## cubic ZrCoZnIn (space group F-43m, No. 216), neutral point defect Zn_Zr, 32-atom supercell
DFT (LDA) results
density of states within about 0.4 eV of the Fermi level: 0.643 states/eV per atom
net spin moment of the cell: 0.002 μB
largest spin moment on one atom: 0.001 μB

## ScZrNi4Al2 (space group P-6m2), Ga substituting for Al, 12.5% Ga
hybrid DFT (HSE06) results
density of states within about 0.4 eV of the Fermi level: 0.458 states/eV per atom

## hexagonal WCr2 (space group P63/mmc, No. 194)
hybrid DFT (HSE06) results
density of states within about 0.4 eV of the Fermi level: 0.798 states/eV per atom

## rhombohedral Sc2In2S (space group R-3m, No. 166), neutral point defect O_i, 35-atom supercell
DFT (r2SCAN) results
density of states within about 0.4 eV of the Fermi level: 0.530 states/eV per atom

## monoclinic Pt4Au (space group C2/m, No. 12)
LDA (VWN) results
density of states within about 0.4 eV of the Fermi level: 1.274 states/eV per atom

## MgIn2VO6 (space group R3), neutral In vacancy (site 2 of 2), 40-atom cell
DFT-PBEsol results
density of states within about 0.4 eV of the Fermi level: 0.211 states/eV per atom
spin polarisation near the Fermi level: 48.24 %
net spin moment of the cell: 1 μB
largest spin moment on one atom: 0.549 μB

## tetragonal ZnNi2Se4 (space group I41/amd, No. 141), point defect Al_Zn, 1/4 substitution
DFT-PBEsol results
density of states within about 0.4 eV of the Fermi level: 0.601 states/eV per atom

## tetragonal CaPdPtGe2 (space group I-4m2, No. 119), neutral point defect v_Pt, 25-atom supercell
HISS results
density of states within about 0.4 eV of the Fermi level: 0.374 states/eV per atom

## tetragonal Cr3Ni12Zn (space group P4/mmm, No. 123)
DFT (r2SCAN) results
density of states within about 0.4 eV of the Fermi level: 1.104 states/eV per atom
spin polarisation near the Fermi level: 29.57 %
largest spin moment on one atom: 2.742 μB

## monoclinic TaNb7AsP7 (space group P2, No. 3), neutral point defect As_P (site 3 of 5), 32-atom supercell
DFT-PBEsol results
density of states within about 0.4 eV of the Fermi level: 0.247 states/eV per atom

## orthorhombic Ca2AgAl7 (space group C222, No. 21), point defect Sn_Al (site 4 of 5), 1/21 substitution
hybrid DFT (HSE06) results
density of states within about 0.4 eV of the Fermi level: 0.224 states/eV per atom

## tetragonal Sr4PtAg (space group P4/mmm, No. 123), point defect Cd_Ag, 1/4 substitution
hybrid DFT (HSE06) results
density of states within about 0.4 eV of the Fermi level: 0.577 states/eV per atom

## BaPt2Sb2 (space group C2/m)
BLYP results
density of states within about 0.4 eV of the Fermi level: 0.512 states/eV per atom

## rhombohedral PtAu11Sn12Sb12 (space group R3, No. 146)
DFT-PBEsol results
density of states within about 0.4 eV of the Fermi level: 0.482 states/eV per atom

## D03 Fe3Ge, point defect Ga_Ge, 1/8 substitution
DFT (LDA) results
density of states within about 0.4 eV of the Fermi level: 0.985 states/eV per atom
spin polarisation near the Fermi level: -9.52 %
net spin moment of the cell: 42.65 μB
largest spin moment on one atom: 2.455 μB

## trigonal V2CoNi2Si4 (space group P3m1, No. 156), point defect Zn_Ni (next to 2 Si and 6 V), 1/8 substitution
DFT (r2SCAN) results
remark: doubtful
density of states within about 0.4 eV of the Fermi level: 0.513 states/eV per atom
spin polarisation near the Fermi level: 0.50 %
net spin moment of the cell: 5.054 μB
largest spin moment on one atom: 1.680 μB

## orthorhombic TcF2Cl2 (space group Cmmm, No. 65), neutral point defect v_Tc, 30-atom supercell
rev-vdW-DF2 results
density of states within about 0.4 eV of the Fermi level: 0.771 states/eV per atom

## hexagonal Sc2TeSe (space group P-6m2, No. 187), neutral point defect Se_Te, 48-atom supercell
r²SCAN+rVV10 results
density of states within about 0.4 eV of the Fermi level: 0.695 states/eV per atom

## YZr2Zn9 (space group C2/m), Sc substituting for Zr, 1 in 6
r²SCAN+SOC results
density of states within about 0.4 eV of the Fermi level: 0.614 states/eV per atom

## cubic TiVWMn (space group F-43m, No. 216), point defect Li_Mn, 1/8 substitution
AM05 results
density of states within about 0.4 eV of the Fermi level: 1.170 states/eV per atom

## Co2Ni3Cu (space group P-3m1), neutral Cu vacancy, 36-atom cell
r²SCAN+rVV10 results
density of states within about 0.4 eV of the Fermi level: 0.957 states/eV per atom
spin polarisation near the Fermi level: -70.32 %
net spin moment of the cell: 34.29 μB
largest spin moment on one atom: 2.018 μB

## orthorhombic TiRh6Al5 (space group Cmmm, No. 65)
DFT (r2SCAN) results
density of states within about 0.4 eV of the Fermi level: 0.463 states/eV per atom

## rhombohedral MgVF6 (space group R-3, No. 148), neutral point defect Va_Mg, 32-atom supercell
optB88-vdW results
density of states within about 0.4 eV of the Fermi level: 0.290 states/eV per atom
spin polarisation near the Fermi level: 96.00 %
net spin moment of the cell: 1.997 μB
largest spin moment on one atom: 0.838 μB

## rhombohedral La3Pt4 (space group R-3, No. 148)
hybrid DFT (HSE06) results
density of states within about 0.4 eV of the Fermi level: 0.419 states/eV per atom

## Mn5Si3-type Y5Si3
MS1 results
density of states within about 0.4 eV of the Fermi level: 0.545 states/eV per atom

## SrLa2Ag (space group P4mm), neutral La vacancy (next to 4 Ag, 8 La and 1 Sr), 32-atom cell
PBEsol+D3(BJ) results
density of states within about 0.4 eV of the Fermi level: 1.234 states/eV per atom

## hexagonal TaNi6Zn (space group P-6m2, No. 187), neutral point defect v_Ni (site 1 of 2), 24-atom supercell
HSE12 results
remark: doubtful: the average over energy may be far from the value at the Fermi level itself, and can even change the other way
density of states within about 0.4 eV of the Fermi level: 0.264 states/eV per atom

## monoclinic Hf3Ti2C5 (space group C2/m, No. 12), point defect Ag_Ti, 1/6 substitution
r²SCAN+SOC results
density of states within about 0.4 eV of the Fermi level: 0.226 states/eV per atom

## orthorhombic ZrMoN2 (space group Pnma, No. 62), point defect O_N (next to 3 Mo and 3 Zr), 1/16 substitution
DFT (r2SCAN) results
density of states within about 0.4 eV of the Fermi level: 0.286 states/eV per atom

## tetragonal Mg4CuO5 (space group I4/m, No. 87)
v2-sregTM results
density of states within about 0.4 eV of the Fermi level: 0.188 states/eV per atom
spin polarisation near the Fermi level: -88.75 %
largest spin moment on one atom: 0.625 μB

## orthorhombic Ca5Ga3 (space group Fmmm, No. 69), point defect Ba_Ca (4-fold site), 1/20 substitution
DFT-PBEsol results
density of states within about 0.4 eV of the Fermi level: 0.832 states/eV per atom

## rhombohedral Co2Ag3Cu3 (space group R-3m, No. 166)
DFT-PBEsol results
density of states within about 0.4 eV of the Fermi level: 0.709 states/eV per atom
spin polarisation near the Fermi level: -57.45 %
largest spin moment on one atom: 1.727 μB